Simulation summary

| Crystal | Space group | Case | Functional | Remark | Result |
|---|---|---|---|---|---|
| 3C-SiC | F-43m | Cu on C's site, neutral, 3 unpaired electrons | r2SCAN + T-matrix and Boltzmann transport | this method missed its lab check; leaves out scattering by the defect's spin or reorientation; may not be converged in the phonon mesh | threshold defect concentration (lowering the lattice thermal conductivity at 300 K by 10%) 2.3e+18 cm⁻³; threshold defect concentration (lowering the lattice thermal conductivity at 300 K by 50%) 6.1e+19 cm⁻³ |
| substitutional N on an O site near the amorphous Al2O3/amorphous InGaZnO4 interface | - | site in the amorphous InGaZnO4 film, 1.8 Å off interface 2, bonds to 2 indium and 2 zinc | r²SCAN | one site in one model; includes a wider rearrangement of the stack; not converged with the cell's size; the same calculation in HSE06 missed its lab check | effective correlation energy U (charge +1) -0.12 eV |
| gaseous FeCpEt(CO)2⁺ | - | doublet, cation of: dicarbonyl(cyclopentadienyl)(ethyl)iron | ωB97X-D3(BJ) | - | Hirshfeld spin population on the cyclopentadienyl ligand -0.01; Hirshfeld spin population on the ethyl ligand 0.06; lowest Hirshfeld spin population on one carbonyl ligand -0.03; highest Hirshfeld spin population on one carbonyl ligand 0.02 |
| amorphous indium gallium zinc oxide with an atomic ratio of In:Ga:Zn = 2:3:1 | - | O atom (bonded to 1 In and 2 Ga; 2.71 Å from the defect) at an O vacancy holding one H (charge +1; as H on metal; the missing O was bonded to 2 In and 1 Ga; nearest metals Ga at 1.9 Å, In at 1.9 Å, In at 2.5 Å, Ga at 2.9 Å and Zn at 3.0 Å) | r²SCAN | such values missed their lab check; a learned potential made the glass | quadrupole coupling C_Q of ¹⁷O 5.97 MHz; field-gradient asymmetry η 0.15 |
| dissociation of adsorbed Si2H6 into 2 SiH3* on Ni/Si-terminated NiSi(111) precovered with 1.7 CH2CHCH2 nm⁻² | - | lateral cell area: 1.16 nm² | rev-vdW-DF2 | this method missed its lab check on clean surfaces' barriers; the saddle has no imaginary mode on a rigid slab; the surface itself rearranges; an earlier saddle may be higher; it binds differently on the clean surface | energy of the transition state less that on the clean surface, both relative to the gas -0.46 eV |
| amorphous InGaZnO4 with 6.9 OH per nm² | - | band of the bend of OH bonded to Ga and In (mixed with the bend of NH bonded to C and Si; the lower in wavenumber of 2 such; one mode per cell) at the reacting site before the step O-SiH2(NHtBu)* + H2O → O-SiH2(OH)* + tBuNH2 (earlier: SiH2(NHtBu)2 binds at O-H and loses NHtBu as tBuNH2), 1.2 nm² cell | r2SCAN+rVV10 | not checked against measurements; one small patch, and a learned potential made the glass | infrared intensity (per cell, field normal to the surface) 27 km/mol |
| complex between the products NbH4Cl and HCl of the gas-phase NbH3Cl2 + H2 protolysis | - | S = 0 | ωB97X-D3(BJ) | - | entropy at 298 K and 1 bar relative to the separated reactants -101.0 J/(mol K); total Hirshfeld charge on the first reactant's atoms 0.00 e |
| CoCp2 adsorbed on bare Al(111) | - | coverage 0.91 × 10¹⁴ cm⁻², molecular state | r2SCAN+rVV10 | - | deformation energy of the surface 0.00 eV; deformation energy of the adsorbate 0.02 eV; interaction energy of the deformed adsorbate and surface -0.74 eV; nonlocal dispersion term of the adsorption energy -0.37 eV |
| m-HfO2(-111) fluorinated to 18.3 F per nm² | - | reaction Hf* + 4 F* + 3 Htfac(g) → Hf vacancy + HfF(tfac)3(g) + 3 HF(g) (tfac = trifluoroacetylacetonate) at a top Hf atom (originally bonded to 6 F; already out on the surface, 6.3 Å from its lattice site), with surface reconstruction, 1.31 nm² surface cell | ωB97M-V//r2SCAN+rVV10 | r2SCAN+rVV10 missed its lab check on which materials etch; the surface has many rebuilt forms, and lower ones may exist; the surface is metastable, as it has a lower form | overall reaction energy per atom removed 1.85 eV |
| reaction CH* → C* + H* on Sc/Si-terminated ScSi(010) (axes c < a < b) | - | - | RPBE//rev-vdW-DF2 | not checked against measurements | reaction energy (each species adsorbed separately) 0.70 eV |
| amorphous SiO2 with 4.1 OH per nm² | - | band of the Si-O stretch of O bonded to Hf and Si (mixed with the antisymmetric Hf-O stretch of O bonded to Hf and Si; the lower in wavenumber of 2 such; one mode per cell) at the reacting site before the step (O)2HfCl2* + H2O → (O)2HfCl(OH)* + HCl (earlier: HfCl4 binds at O-H and loses Cl as HCl, then the grafted group loses Cl as HCl to another O-H), 1.5 nm² cell | r2SCAN+rVV10 | not checked against measurements; one small patch, and a learned potential made the glass | infrared intensity (per cell, field normal to the surface) 17 km/mol |
| the gas-phase protolysis Si(OCH3)(OH)3 + H2O → Si(OH)4 + CH3OH | - | - | PW6B95-D3(BJ)//ωB97X-D3(BJ) | - | reaction enthalpy at 298 K 2.2 kJ/mol |
| Ru | P6_3/mmc | ordered alloy with Li substituting for 1 of 16 Ru atoms, cell formula Ru15Li, SG P-6m2, charge 0 | RPBE | - | mean lattice constant a (of the host's cell) 2.731 Å; mean lattice constant c (of the host's cell) 4.299 Å |
| bixbyite In2O3 | - | pair made of an interstitial hydrogen atom and a nitrogen dopant on an oxygen site, spin magnetic moments of 1 and 0 μB in charge states +1 and 0, respectively, metastable in charge state 0 | HSE | one charge is never the lowest (negative U); the host also self-traps holes; such barriers missed their lab check, and real ones can be far lower | classical capture barrier from the configuration-coordinate curves (hole capture at charge 0) 0.15 eV; Marcus capture barrier (hole capture at charge 0) 0.06 eV |
| reaction of SiH2I2 with CH3C(O)OH to form SiHI2OC(CH3)(O) and H2 in the gas phase | - | - | transition-state theory with Eckart tunneling on ωB97M-V//ωB97X-D3(BJ) | this method missed its lab check on rates | log10 of the reaction probability per collision (100 °C, high-pressure limit) -16.4; log10 of the reaction probability per collision (200 °C, high-pressure limit) -14.3; log10 of the reaction probability per collision (300 °C, high-pressure limit) -12.9; log10 of the reaction probability per collision (400 °C, high-pressure limit) -11.9 |
| clean nickel (111) surface | - | ordered monolayer of the sulfonic acid C8H18O3S (R-SO3H → RSO3* + ½ H2, R = octyl), areal density 3.21 nm⁻², 1-molecule supercell | optB88-vdW on rev-vdW-DF2 geometries | not checked against measurements | reaction energy per molecule (from the uncoated surface and the gas, negative if favourable) -2.05 eV |